Simulation summary

rev-vdW-DF2 run on amorphous InGaZnO₄ with 6.9 OH/nm², band of the N-H stretch of hydrogen-bonded NH bonded to C and Si (one mode per cell) at the reacting site before the step O-SiH2(NHtBu)* + H2O → O-SiH2(OH)* + tBuNH2 (earlier: SiH2(NHtBu)2 binds at O-H and loses NHtBu as tBuNH2), lateral cell size 1.2 nm² (remark: such values missed their lab check in r2SCAN+rVV10; one small patch, and a learned potential made the glass) finished: harmonic wavenumber = 3213 cm-1
PBEsol run on bare Mo(110) surface, band of the symmetric C-H stretch of CH3 bonded to three Mo (one mode per cell) at the reacting site after the step OMe* → O* + CH3* (earlier: OMe is adsorbed alone), lateral cell size 1.1 nm² (remark: such values missed their lab check in r2SCAN+rVV10; the product may have lower forms) finished: harmonic wavenumber = 2556 cm-1
rev-vdW-DF2 run on Ge(001)-2×1 with all other surface sites capped by H, band of the twist of BH2 bonded to two Ge (mixed with the wag of H bonded to B and Ge; one mode per cell) at the reacting site after the step B2H6(g) → BH3* + BH3(g) (at the two atoms of one dimer (bare Ge and bare Ge)), lateral cell size 2.6 nm² (remark: the product may have lower forms) finished: harmonic wavenumber = 931 cm-1
PBEsol run on amorphous SiO₂ with 4.1 OH/nm², band of the C-C stretch of CH3 bonded to C (mixed with the N-C stretch of CH2 bonded to C and N; the lower in wavenumber of 2 such; one mode per cell) at the reacting site after the step (O)2Hf(NEtMe)2* + H2O → (O)2Hf(NEtMe)(OH)* + HNEtMe (earlier: Hf(NEtMe)4 binds at O-H and loses NEtMe as HNEtMe, then the grafted group loses NEtMe as HNEtMe to another O-H), lateral cell size 1.5 nm² (remark: such values missed their lab check in r2SCAN+rVV10; one small patch, and a learned potential made the glass; the product may have lower forms) finished: harmonic wavenumber = 880 cm-1